DFT results

A nearest-neighbor P_N–Mn_Ga pair in GaN (gallium nitride) (charge +2, spin 1, about C3v symmetry, nucleus: Ga with 3 N at 1.92 Å and 1 P at 2.27 Å, 3.7 Å from the atom with the most spin, mean of 3 alike) was studied in hybrid DFT (HSE06) (remark: the isotropic part lacks core polarization), where its ⁶⁹Ga isotropic hyperfine coupling equals 12.0 MHz and its ⁶⁹Ga anisotropic hyperfine parameter b (A∥ = a + 2b) equals 1.54 MHz.

Te on P's site next to interstitial H in zinc-blende GaP in F-43m (charge +1, spin 1/2, about Cs symmetry, nucleus: Ga with 4 P at 2.34 to 2.38 Å and 1 H at 2.56 Å, 3.92 Å from the atom with the most spin, mean of 2 alike) was studied in r²SCAN on HSE06 geometries (remark: this charge is never the stable one; the isotropic part lacks core polarization; in a test radical the isotropic part was over 25% off the all-electron value), where its ⁶⁹Ga isotropic hyperfine coupling equals 234 MHz and its ⁶⁹Ga anisotropic hyperfine parameter b (A∥ = a + 2b) equals 9.17 MHz.

Within PBEsol on HSE06 geometries, C on O's site next to C on O's site in β-Ga2O3 in C2/m (charge +1, spin 1/2, on the O site with 3 Ga at a mean 1.91 Å and the O site with 3 Ga at a mean 1.91 Å, about Ci symmetry, nucleus: Ga with 3 O at 1.81 to 1.87 Å and 1 C at 1.97 Å, 1.97 Å from the atom with the most spin, mean of 2 alike) (remark: the isotropic part lacks core polarization) is found to have a ⁶⁹Ga isotropic hyperfine coupling of 665 MHz and a ⁶⁹Ga anisotropic hyperfine parameter b (A∥ = a + 2b) of 32.9 MHz.

A nearest-neighbor Be_Ga–As_Ga pair in GaAs (gallium arsenide) (charge 0, spin 1/2, about Cs symmetry, nucleus: Ga with 4 As at 2.45 to 2.46 Å, 6.13 Å from the atom with the most spin) was studied in hybrid DFT (HSE06) (remark: the isotropic part lacks core polarization), where its ⁶⁹Ga isotropic hyperfine coupling equals 42.7 MHz and its ⁶⁹Ga anisotropic hyperfine parameter b (A∥ = a + 2b) equals 1.48 MHz.